Calculated properties

- Se in Al39Ga9N48 at +0.5% strain: r2SCAN (Freysoldt) (+/−) level depth -0.293 eV, correlation energy (U) 0.691 eV, defect photoionization energy 0.529 eV